First-principles data

Compound	Space group	Case	Functional	Remark	Dissolution energy of Sb with bulk Sb and diamond as reference states [eV]
Ta2C	No. 164	Sb_C	PBEsol on r2SCAN geometries	not checked against measurements	8.62